Calculated properties

Formula	Symmetry	Functional	Remark	Result
CsRbK2O4	C2	DFT-r2SCAN	doubtful	hole mass (harmonic mean over directions) 6.621 m_e
ordered Cs0.25K0.25Rb0.5BrF	#38	DFT-r2SCAN	-	hole mass (harmonic mean over directions) 2.420 m_e; highest zone-centre vibration of the computed cell 286.7 cm⁻¹; energy of mixing from CsRbBr2F2 and KRbBr2F2 in the I4mm structure 8.262 meV/atom
AuFeF6	#148	vdW-DF-C09	doubtful	hole mass (harmonic mean over directions) 0.936 m_e
ZnSnTe2	#160	EV93	-	hole mass (harmonic mean over directions) 0.261 m_e
LaKCs2I6	#225	DFT-r2SCAN	doubtful	hole mass (harmonic mean over directions) 1.411 m_e
NaAlSnTeSe3	P1	DFT-r2SCAN	-	hole mass (harmonic mean over directions) 1.640 m_e; highest zone-centre vibration of the computed cell 376.3 cm⁻¹; energy of mixing from NaAlSnSe4 and NaAlSnTe4 in the I-4 structure 1.712 meV/atom
ordered In0.5Al0.5N	#156	rSCAN	-	hole mass (harmonic mean over directions) 0.503 m_e
Mg2Hg4SeS5	Cm	DFT-r2SCAN	-	hole mass (harmonic mean over directions) 0.374 m_e; highest zone-centre vibration of the computed cell 347.1 cm⁻¹; energy of mixing from MgHg2S3 and MgHg2Se3 in the Cmc21 structure 7.608 meV/atom
InY3O6	#146	DFT-PBEsol	doubtful	hole mass (harmonic mean over directions) 4.439 m_e
Sb2S2Te	#166	r²SCAN+D4	-	hole mass (harmonic mean over directions) 0.447 m_e
ZnAu2SiS2Se2	#5	DFT-PBEsol	-	hole mass (harmonic mean over directions) 0.642 m_e; shear modulus (Hill average) 18.96 GPa; Young's modulus (Hill average) 50.89 GPa; Poisson's ratio (Hill average) 0.342; longitudinal speed of sound in a polycrystal 3.408 km/s
ordered Ga0.5Al1.5NP	#6	DFT-PBEsol	-	hole mass (harmonic mean over directions) 0.420 m_e; shear modulus (Hill average) 65.50 GPa; Young's modulus (Hill average) 167.7 GPa; Poisson's ratio (Hill average) 0.280; Vickers hardness (empirical estimate) 9.890 GPa
HfSn4S3Se7	P3m1	TASK	-	hole mass (harmonic mean over directions) 0.344 m_e
AlGaCaTe4	#125	DFT-r2SCAN	-	hole mass (harmonic mean over directions) 0.503 m_e
ordered Mg0.25Cd0.25Zn0.5S	#160	DFT-r2SCAN	-	hole mass (harmonic mean over directions) 0.583 m_e
Ag3KCs2C6	#12	mBEEF	-	hole mass (harmonic mean over directions) 1.058 m_e; energy of mixing from CsAgC2 and KAgC2 in the P4/mmm structure 11.85 meV/atom
AlInO3	#160	DFT (LDA)	doubtful	hole mass (harmonic mean over directions) 1.458 m_e
ordered BaScAgS2Te0.5Se0.5	#38	DFT (LDA)	doubtful	hole mass (harmonic mean over directions) 0.591 m_e
TlCaO6Br	#149	r²SCAN+D3(BJ)-ATM	doubtful	hole mass (harmonic mean over directions) 3.918 m_e
BeKP	#194	DFT-r2SCAN	-	hole mass (harmonic mean over directions) 0.416 m_e
LuLaCN2O2	#156	DFT-r2SCAN	doubtful	hole mass (harmonic mean over directions) 1.799 m_e
CdSn2Pb2Te5	#156	HLE17	-	hole mass (harmonic mean over directions) 0.837 m_e
Zn3Sn2Te5	#119	DFT-r2SCAN	-	hole mass (harmonic mean over directions) 0.352 m_e
Mg2Ge3S3Se2	#166	optB88-vdW	-	hole mass (harmonic mean over directions) 0.375 m_e
Sn2Pb3SeTe4	#166	TM	doubtful: the gap is so narrow that the bands may be inverted	hole mass (harmonic mean over directions) 0.086 m_e
InCd2LiTe4	#121	DFT-r2SCAN	-	hole mass (harmonic mean over directions) 0.310 m_e
RbCsZn2AsP	C2/m	DFT-r2SCAN	-	hole mass (harmonic mean over directions) 0.180 m_e; highest zone-centre vibration of the computed cell 319.4 cm⁻¹; energy of mixing from RbCsZn2P2 and RbCsZn2As2 in the P-3m1 structure 1.810 meV/atom
In2MgGeN4	#82	DFT-r2SCAN	-	hole mass (harmonic mean over directions) 0.401 m_e
AlSnCsF6	#1	DFT-PBEsol	doubtful	hole mass (harmonic mean over directions) 2.131 m_e
ordered Al0.25Sc0.25In0.5N	#166	DFT-PBEsol	-	hole mass (harmonic mean over directions) 0.570 m_e; shear modulus (Hill average) 116.8 GPa; Young's modulus (Hill average) 294.2 GPa; elastic constant C11 380.4 GPa; elastic constant C12 132.5 GPa
Ge2O3	R-3	rVV10	-	hole mass (harmonic mean over directions) 1.002 m_e; shear modulus (Hill average) 26.40 GPa; Young's modulus (Hill average) 67.17 GPa; elastic constant C11 198.3 GPa; elastic constant C12 66.14 GPa; elastic constant C13 15.51 GPa
SnPbMg2Te4	#25	DFT-r2SCAN	-	hole mass (harmonic mean over directions) 0.236 m_e